DFT results

Formula	Symmetry	Functional	Calculated bandgap [eV]	experiment
CdAgCsTe$_2$	I$\bar{4}$m2	HSE06	1.86	-
Cs2TlMnCl6	Fm-3m	r2SCAN+U+rVV10	0.00	-
CuCo$_2$La$_3$	P2$_1$/c	r2SCAN	0.00	-
Bi$_4$PdRh$_3$Sr$_2$	P$\bar{4}$m2	r2SCAN+rVV10	0.00	-
C$_5$H$_5$BO$_4$	P2$_1$/c	HSE06	3.50	-
Ni	I4/mmm	HSE06	0.00	Ni (Fm-3m): band gap = 0 eV (a metal, no gap)
RhNi$_3$Te$_8$	C2/m	r2SCAN+rVV10	0.00	-
FeCaO$_3$	Imma	HSE06	0.00	-
SnMn$_2$HgCl$_8$	P2/m	HSE06	2.49	-
PbYInBr6	P-31c	HSE06	3.77	-
Mn$_7$Hf$_2$	C2	r2SCAN	0.00	-
CuSrF$_4$	Cmc2$_1$	HSE06	4.66	-
CuBi$_5$S$_8$	C2	HSE06	0.79	-
Rb3Sr2UO6	C2/m	HSE06	3.66	-
ThPSe	P4/nmm	HSE06	0.00	-
VCs$_2$Br$_4$Cl$_2$	Fmmm	HSE06	1.59	-